Simulation summary

Formula; Space group; System; Theory; Remark; Result
amorphous In-Ga-Zn oxide (In:Ga:Zn = 3:2:1); -; metal atom (of those within 4 Å) whose 1s level changes most at interstitial H (charge +1); LAK ΔSCF on r2SCAN geometries; "not checked against measurements; a learned potential made the glass"; scatter (1σ) of the core-level Ga 2p binding-energy shift (over 4 sites where that is Ga) 0.34 eV
Ga vacancy near the interface of Al2O3 on GaN(0001); -; GaN side of interface 1, the Ga-face (0001) of GaN facing Al₂O₃, 6.1 Å in, 4 N neighbours; HSE06; one site in one model; "net spin moment (charge state -2) 1 μB; shortest distance across the vacancy, N-N (charge state -2) 3.46 Å; largest Hirshfeld spin of one atom, on N (charge state -2) 0.74 μB"
Ti single atom + 2 V_S (adjacent, both top layer) in free-standing 1H-WS₂ monolayer; -; -; RPBE on r2SCAN+rVV10 geometries; not checked against measurements; "barrier to pass through the sheet from where it lands (from above) 4.19 eV; barrier to pass through the sheet from where it lands (from below) 1.85 eV"
the gas-phase ion-pair formation e⁻ + CuO → Cu⁺ + O⁻ + e⁻; -; -; r2SCAN-D4//ωB97X-D3(BJ); not checked against measurements; thermochemical threshold energy at 0 K 9.95 eV
1,3-butadiene adsorbed on α-cristobalite SiO2(101) with 4.9 single silanols per nm²; -; not dissociated, surface concentration 0.61E14 cm-2; r2SCAN+rVV10; -; "deformation energy of the surface 0.09 eV; deformation energy of the adsorbate 0.00 eV; interaction energy of the deformed adsorbate and surface -0.57 eV; nonlocal dispersion term of the adsorption energy -0.20 eV"
gaseous Ti(OiPr)3; -; name: triisopropoxotitanium; r2SCAN-D4//ωB97X-D3(BJ); not checked against measurements; "vertical ionization energy 6.34 eV; adiabatic ionization energy 6.06 eV; adiabatic electron affinity 0.01 eV; anion vertical detachment energy 0.13 eV"
O-deficient site (V_O) with added H close to the a-HfO₂/a-InGaZn₄O₇ interface; -; depth in a-InGaZn₄O₇ = 2.7 Å, relative to interface 1; r2SCAN; "one site in one model; one charge is only metastable; the glass itself may hold the carrier; the passivant doesn't stay bonded at the defect; includes a wider rearrangement of the stack; the same calculation in HSE06 missed its lab check"; transition level above valence band of amorphous InGaZn4O7 (+3/+1) 1.78 eV
an isolated pair of neutral Cd and Sb atoms; -; lowest electronic state found, relative to the separate atoms; scalar-relativistic MP2; not checked against measurements; "interaction energy (1.5 Å apart) 31.95 eV; interaction energy (1.6 Å apart) 20.96 eV; interaction energy (1.8 Å apart) 9.022 eV; interaction energy (2 Å apart) 3.836 eV; interaction energy (2.2 Å apart) 1.704 eV; interaction energy (2.4 Å apart) 0.837 eV"
a-InZnO (In:Zn = 1:2); -; "O atom (neighbours Zn at 1.96 Å (which has 4 O), In at 2.07 Å (4 O), In at 2.12 Å (6 O), Zn at 2.49 Å (4 O); 2.58 Å from the defect) at interstitial H (charge -1; as H on metal; nearest metals Zn at 1.7 Å, Zn at 1.8 Å, In at 2.1 Å, Zn at 3.1 Å and Zn at 3.7 Å)"; HSE06 ΔSCF on r2SCAN geometries; "not checked against measurements; a learned potential made the glass; usually not the lowest form at this charge; without the cell's charged background, about 0.2 eV higher per unit of positive charge"; core-level O 1s binding-energy shift (relative to its element's mean in the defect-free film) -0.15 eV
tetragonal (P42/nmc) Hf0.5Zr0.5O2 with La on 12.5% of the cation sites, Ce on 6.25% of the cation sites and compensating vacancies on 3.12% of the O sites; -; stress-free, one quasi-random Hf13Zr13La4Ce2O62 cell; LDA; "not checked against measurements; the tetragonal cell is distorted, and is tetragonal only on average"; "shortest edge of the pseudocubic cell 5.126 Å; middle edge of the pseudocubic cell 5.131 Å; longest edge of the pseudocubic cell 5.140 Å"
a-InGaZnO (In:Ga:Zn = 2:1:3); -; "In atom (neighbours O at 2.11, 2.12, 2.15, 2.21, 2.25 and 2.39 Å; nearest metal Zn at 2.93 Å; 5.15 Å from the defect) at an O vacancy (charge +1; the missing O was bonded to 1 In, 1 Ga and 2 Zn; nearest metals Ga at 1.8 Å, Zn at 2.2 Å, Zn at 2.3 Å, In at 2.5 Å and Zn at 3.5 Å)"; HSE06 on r2SCAN geometries; "a learned potential made the glass; this form is never the stable one in HSE06"; "net s spin on the atom (in its PAW sphere) 0.001 electrons; net p spin on the atom (in its PAW sphere) 0.001 electrons; net d spin on the atom (in its PAW sphere) 0.001 electrons"
a-InGaZnO₄ (cooling rate 270 K/ps); -; "Ga atom (bonded to 4 O and 1 H; to 4 O without the defect; 1.81 Å from the defect) at interstitial H (charge -1; as H on metal; nearest metals Ga at 1.7 Å, Ga at 1.8 Å, Ga at 2.5 Å, In at 2.8 Å and Ga at 3.2 Å)"; HSE06 on r2SCAN geometries; "such values missed their lab check; a learned potential made the glass; usually not the lowest form at this charge; includes a lasting rearrangement of the glass"; quadrupole coupling C_Q of ⁷¹Ga 17.0 MHz
diamond cubic Si; Fd-3m; Au on Si's site next to interstitial F, charge -1, spin 1/2, about Cs symmetry, nucleus: Si with 4 Si at 2.35 to 2.36 Å, 3.79 Å from the atom with the most spin; DD-PBE0 on HSE06 geometries; sensitive to the k-mesh; net spin on the atom (in its Voronoi cell) 0.033 electrons
Ta(HN(CH3)2)(N(CH3)2)N adsorbed on N-terminated ε-TaN(10-11); -; -; RPBE//rev-vdW-DF2; the same calculation in rev-vdW-DF2 missed its lab check; formation energy (against Ta(s), CH4(g), NH3(g) and H2(g)) 2.35 eV
COH* dissociation into OH* and C* on the Si-terminated IrSi(011) surface (lattice parameters b < a < c); -; -; harmonic transition-state theory on optB88-vdW//rev-vdW-DF2; the same calculation in rev-vdW-DF2 missed its lab check on barriers; "log10 of the forward rate constant in s⁻¹ (200 °C) 3.3; log10 of the forward rate constant in s⁻¹ (300 °C) 4.9; log10 of the forward rate constant in s⁻¹ (400 °C) 6.1; log10 of the backward rate constant in s⁻¹ (300 °C, per site at unit coverages) 2.2"
polar orthorhombic (Pca21) HfO₂ with Mg on 3.12% of the cation sites and compensating vacancies on 1.56% of the O sites; -; film orientation (001), biaxial strain 0%, alloy model: one Hf₃₁MgO₆₃ SQS, domain state: single, tensor axes: 1 = long axis, 3 = P direction from the fluorite reference; r2SCAN; not checked against measurements; "piezoelectric constant e33 -1.15 C/m²; piezoelectric constant e31 -1.71 C/m²; piezoelectric constant e32 -1.42 C/m²; piezoelectric constant e15 -0.29 C/m²; piezoelectric constant e24 0.59 C/m²"